a single Y adatom on Cu(111) by r2SCAN+rVV10 → d_min(adatom–Cu) at the saddle point of the lowest-energy hopping path 2.56 Å, hTS of the easiest hop (zero at the clean surface's outermost atom) 2.06 Å, Bader charge at the saddle point of the lowest-barrier hop 1.42 e, magnitude of the Hirshfeld atomic spin population N↑ − N↓ of the adatom at the easiest hop's saddle point 0.00 Bohr magnetons